Computed values

According to HSE06+SOC, the CdxMg1−xSe (x = 0.875)/zinc telluride heterojunction on ZnTe(110) has a conduction band lineup (ZnTe measured from Cd0.875Mg0.125Se) of 1.240 eV, a valence band lineup (Cd0.875Mg0.125Se measured from ZnTe) of -0.866 eV, a computed energy gap of Cd0.875Mg0.125Se of 1.615 eV and a computed energy gap of ZnTe of 1.989 eV.

According to a dielectric-dependent hybrid+SOC, the β-(AlxGa1−x)2O3 (x = 0.125)/β-Ga2O3 heterojunction on β-AlIn0.25Ga0.75O3(010) has a conduction band lineup (β-Ga2O3 measured from β-Al0.25Ga1.75O3) of -0.235 eV, a computed energy gap of β-Al0.25Ga1.75O3 of 5.318 eV and a computed energy gap of β-Ga2O3 of 5.113 eV.